According to TASK on r2SCAN+rVV10 geometries, the Mo/o-Hf$_{0.5}$Zr$_{0.5}$O$_2$/Mo stack in short circuit ((001)-oriented Pca2_1 film, (110)-oriented metal) (8 cation planes thick, ordered alloy, bcc Mo strained to fit the film, abrupt single-domain model, polarization counted from cubic fluorite, with 1/2 O removed and 1/2 N added for each outermost cation at its top interface, polarized toward the top interface) (remark: not checked against measurements) has a normal component of the electric field within the film (negative if directed against the polarisation) of -0.9 MV/cm.